Simulation summary

Cr2 Sb1 Te1 in No. 187, (0001) biaxial strain, ε = +2.4% / r²SCAN+rVV10 / volume: 22.7 A^3/atom
indium metal (In) in No. 141 / PET-OMat-S (machine-learned potential) (remark: without LO-TO splitting) / ω_max(Γ): 105 cm⁻¹
AlBN2 in Pmmn / HSE06@PBE / theoretical band gap E_g: 4.68 eV
Ba2 O3 in No. 109 / PBE+D3 / second-order elastic constant C33: 110.5 GPa / second-order elastic constant C44: 18.52 GPa / Poisson's ratio (Hill): 0.312 / longitudinal sound velocity v_l (polycrystalline): 4.060 km/s / transverse sound velocity v_t of the polycrystalline aggregate: 2.123 km/s / Debye temperature from elastic constants: 262.0 K
PtInAl in F-43m / PET-OMAD-S (machine-learned potential) / Voigt–Reuss–Hill shear modulus: 27.68 GPa / E_VRH: 76.77 GPa / second-order elastic constant C11: 150.2 GPa / second-order elastic constant C12: 94.29 GPa / second-order elastic constant C44: 27.51 GPa / Poisson's ratio (Hill): 0.387
Al5 As7 Ga1 In1 in No. 8, uniaxial strain ∥ [010]: +2% / PET-OMat-S (machine-learned potential) / volume: 24.6 A^3/atom
Ag2 Al2 Co1 Ti1 in No. 38 / DFT-PBEsol (remark: doubtful: it includes the strain energy of another functional's geometry) / heat of formation: -0.13 eV atom⁻¹
Al1 B7 N8 in No. 44, P = 4 GPa / PBE+D3(BJ) / distance from Al to its farthest first-shell neighbor: 1.634 Å / relative volume variation: -8.681 %